## AlBAsSb [Pmm2]
r2SCAN results
V/N: 20.8 Å^3/atom

## Al1 In3 N1 P3 [Cm], sheared by +3.6% between the [100] and [010] axes
r2SCAN results
average nearest-neighbor distance ⟨d_NN⟩: 2.255 Å
minimum first-shell coordination distance d_min of P: 2.369 Å
maximum first-shell P–neighbour separation r_max: 2.574 Å

## SnPtO4 [I41md]
HSE06 results
calculated min. direct gap: 2.710 eV

## intermetallic LaY₂Cu [P4mm]
PBEsol results
remark: doubtful
Fermi-surface average of v_F: 2.600 10⁵ m/s

## Cs6Ag3AuI2 [I4mm]
MACE-MPA-0+D3(BJ) (machine-learned potential) results
V/N: 42.9 Å^3/atom

## cesium rubidium cobalt oxide (CsRb₃Co₂O₄) [Amm2]
SevenNet-l3i5 (machine-learned potential) results
lowest q = 0 optical phonon frequency ν_opt (minus sign if imaginary): 42.39 cm^-1

## Ga3 P2 Sb1 [I4̄m2], at p = 6 GPa
r2SCAN results
V/N: 21.3 Å^3/atom

## In5 N1 P4 [R3m], -1.5% axial strain in the [0001] direction
GFN1-xTB (tight binding) results
total energy per atom referenced to zero strain: 1.453 meV per atom
uniaxial tensile stress (negative in compression): -1.250 GPa

## barium calcium yttrium oxide (BaCaY₄O₈) [F4̄3m]
PBEsol results
polycrystalline longitudinal elastic wave velocity v_l: 5.921 km s⁻¹
polycrystalline transverse sound velocity: 2.869 km s⁻¹
θ_D^el: 377.8 K

## rock-salt barium oxide [Fm3̄m], under biaxial strain of -1% in the (001) plane
LDA results
total energy per atom referenced to zero strain: 2.503 meV per atom
average in-plane normal stress (+ tensile, − compressive): -1.901 GPa

## YTiPdCu [F-43m]
r²SCAN+D3(BJ)-ATM results
formation energy per atom: -0.29 eV atom⁻¹

## ordered Ge₀.₂₅Si₀.₇₅ [I4̄2d]
GFN1-xTB (tight binding) results
lowest q = 0 optical phonon frequency ν_opt (minus sign if imaginary): 94.21 cm^-1

## intermetallic Ag₅Cu₃ [P4/mmm]
rMS-RPBEl results
calculated bandgap: 0.00 eV

## beryllium cadmium telluride (Be₄CdTe₅) [I4̄m2], +0.8% axial strain in the [001] direction
HISS results
remark: doubtful: the k-points may have missed a band edge, or a crossing of bands
calculated bandgap: 2.77 eV

## copper(I) cyanide [R3m], keeping the AgCN lattice
LDA results
remark: doubtful: it relaxed to a cell whose proportions differ from the given one's by over 8%
calculated bandgap: 2.21 eV

## Ag2 Cd1 S2 Se2 Sn1 [Fmm2]
r2SCAN results
V/N: 26.2 Å^3/atom